First-principles data

[r2SCAN with hybrid band edges] GaN channel with a Ba0.7Si0.3O0.95N0.24 dielectric (remark: a learned potential made the glass): ΔE_v (barrier for holes) = -0.221 eV
[r2SCAN+rVV10] LaScO3(100)/NiAl(110) junction (remark: this method missed its lab check): clamped-ion relative permittivity of the film in the thickness direction = 4.65
[HSE06] I-42d AgInS2(103) on I-42d AgInSe2(103), fit 3 (remark: not checked against measurements): hole barrier from AgInS2 into AgInSe2 = -0.32 eV, electron barrier from AgInSe2 into AgInS2 = 0.25 eV
[r2SCAN] HfSiO4 with a largely disordered CdNi overlayer, with 7 O/nm² at the interface (remark: a learned potential made the glass): workfunction of the detached gate metal = 4.471 eV
[HSE06] AgInTe2(110) on a CdTe(110) substrate (remark: not checked against measurements): hole barrier from AgInTe2 into CdTe = 0.29 eV, electron barrier from CdTe into AgInTe2 = -0.20 eV
[a dielectric-dependent hybrid+SOC] β-AlGaO3/β-Al1.5In0.25Ga0.25O3 heterojunction grown on β-Al1.5In0.25Ga0.25O3(001): electron barrier from β-AlGaO3 into β-Al1.5In0.25Ga0.25O3 = -0.055 eV, calculated E_g(β-AlGaO3) = 6.274 eV, calculated E_g(β-Al1.5In0.25Ga0.25O3) = 6.341 eV
[r2SCAN+rVV10] La2Zr2O7(110)/Au(111) junction (remark: this method missed its lab check): clamped-ion relative permittivity of the film in the thickness direction = 4.48
[r2SCAN+rVV10 with HSE06 band edges] CaSb2O6(10-11) on a ZnO(10-10) substrate: hole barrier from CaSb2O6 into ZnO = -1.49 eV, electron barrier from ZnO into CaSb2O6 = 0.79 eV
[r2SCAN+rVV10] MoP(10-11)/LaSeF(10-10) junction: shortest interatomic distance across the interface = 2.10 angstrom, interface dipole barrier = 0.62 eV
[r2SCAN+rVV10 with HSE06 band edges] Pnma Na2S5(110) on Pna21 BiInO3(100): hole barrier from Na2S5 into BiInO3 = 0.97 eV
[r2SCAN+rVV10] Bi(0001) on BaF2(111) (fluorite structure) (remark: this method failed a lab check: a work of adhesion's change between two substrates): separation work = 0.21 J/m^2, W_ad (capped at 2γ_metal) = 0.21 J/m^2, equilibrium contact angle = 108 °
[r2SCAN+rVV10] Sb(0001) on WSi2(001) (molybdenum disilicide structure): separation work = 1.11 J/m^2, W_ad (capped at 2γ_metal) = 0.60 J/m^2, equilibrium contact angle = 0 °, interlayer distance at the interface = 2.32 angstrom
[r2SCAN+rVV10 with HSE06 band edges] W(110)/β-NaFeO2-structured MgSiN2(100) interface: Schottky barrier Φ_n = 2.77 eV
[r2SCAN+rVV10] Sr2Ge(001)/AlGaAs2(001) [zincblende (100)] junction: ideal work of separation (W_sep) = 1.31 J/m^2, shortest interatomic distance across the interface = 2.43 angstrom, interface dipole barrier = -2.24 eV
[r2SCAN+rVV10 with HSE06 band edges] Ca2Ge(100) on a WSe2(0001) substrate: hole barrier from Ca2Ge into WSe2 = 1.31 eV, electron barrier from WSe2 into Ca2Ge = 0.59 eV
[r2SCAN with HSE06 band edges] largely disordered AlZr on amorphous HfO2 with 7 O/nm² between them (remark: a learned potential made the glass; doubtful): Schottky barrier Φ_p = 4.485 eV
[r2SCAN+rVV10 with HSE06 band edges] XeF4(10-2) on a La2Si2O7(011) substrate: hole barrier from XeF4 into La2Si2O7 = -1.69 eV, electron barrier from La2Si2O7 into XeF4 = -3.99 eV
[HSE06+SOC] Si0.09375Ge0.90625/Hg0.5Zn0.5S0.75Se0.25 heterojunction grown on Ge(110): hole barrier from Si0.09375Ge0.90625 into Hg0.5Zn0.5S0.75Se0.25 = 1.294 eV, calculated E_g(Si0.09375Ge0.90625) = 0.749 eV, calculated E_g(Hg0.5Zn0.5S0.75Se0.25) = 1.360 eV
[r2SCAN with HSE06 band edges] 6H-SiC(0001)–Au2Pb interface (remark: this method failed its lab check): Schottky barrier Φ_n = 1.28 eV, Schottky barrier Φ_p = 1.63 eV
[r2SCAN+rVV10] HfTe2(0001)/Hf2Ge(112) junction: ideal work of separation (W_sep) = 1.17 J/m^2, shortest interatomic distance across the interface = 2.85 angstrom, work function difference (HfTe2 minus Hf2Ge) = 1.25 eV
[r2SCAN+rVV10 with HSE06 band edges] C2/m NbAs2(001) on C2221 Y3TaO7(110) (remark: this method failed a lab check: a barrier's change between two metals on one substrate): Schottky barrier Φ_n = 1.18 eV, Schottky barrier Φ_p = 3.88 eV
[r2SCAN] amorphous Mg0.9La0.1O1.05 on 4H-SiC (remark: a learned potential made the glass): volumetric mass density of the gate dielectric = 3.427 g/cm^3, optical dielectric constant of the insulator = 3.068
[r2SCAN] H as an interstitial at the interface of PtSi(001) on Si(001), 0.84×10¹⁴ per cm² (remark: another sort of site lies lower; an idealized interface; this method failed its lab check): segregation energy from bulk Si = -1.54 eV, E(solute at interface) − E(solute in bulk PtSi) = -1.44 eV, dopant energy difference (PtSi interior minus Si interior) = -0.09 eV
[r2SCAN+rVV10] LaBi(100)/CdP2(100) junction (remark: this method failed a lab check: work of separation): ideal work of separation (W_sep) = 0.74 J/m^2
[r2SCAN+rVV10] BaTe3(100)/CdTe(111)B junction: ideal work of separation (W_sep) = 0.63 J/m^2, shortest interatomic distance across the interface = 2.77 angstrom, interface dipole barrier = -0.53 eV
[r2SCAN+rVV10 with HSE06 band edges] Zn2SnO4(010) [spinel (110)] on a rhombohedral GeTe(11-20) substrate: hole barrier from Zn2SnO4 into GeTe = -2.80 eV, electron barrier from GeTe into Zn2SnO4 = -0.69 eV
[r2SCAN] HfO2 with a Ta3Zr overlayer (remark: a learned potential made the glass): workfunction of the detached gate metal = 3.594 eV, work of adhesion W_ad for rigid separation = 3.346 J/m^2
[r2SCAN] N in place of Si at the interface of MoSi2(110) on Si(001), 1.12×10¹⁴ per cm² (remark: another sort of site lies lower; an idealized interface; this method failed its lab check): E_rel of an interstitial in bulk Si vs. the main interface site = 1.79 eV, energy on the substitutional site in the interior of Si relative to the main interface site = 1.87 eV, relative energy (Si site in the 7th atomic layer of Si vs. main interface site) = 1.78 eV, ΔE (substituting for Si in Si atomic layer 3, relative to the main interface site) = 0.40 eV, energy change on moving the impurity from the main interface site to a substitutional site in the second atomic layer of Si = 0.28 eV, energy of the interstitial configuration at the interface, measured from the primary interface site = -0.43 eV
[r2SCAN+rVV10] Zn2V2O7(021)/CuCl(110) junction: ideal work of separation (W_sep) = 0.42 J/m^2, shortest interatomic distance across the interface = 2.03 angstrom, interface dipole barrier = 0.95 eV
[r2SCAN with HSE06's opening] amorphous SiO2/largely crystalline HfO2 with an oxide layer of 75% Eu and 25% Rb (remark: a learned potential made the glass; 4f levels left out): calculated band gap E_g of the slab = 4.818 eV
[r2SCAN+rVV10 with HSE06 band edges] W(110)/β-NaFeO2-structured LiGaO2(010) interface (remark: the interface didn't stay intact): Schottky barrier Φ_n = 1.11 eV
[r2SCAN+rVV10 with HSE06 band edges] SrO(100) on a SnO(001) substrate: hole barrier from SrO into SnO = -0.89 eV, electron barrier from SnO into SrO = 3.64 eV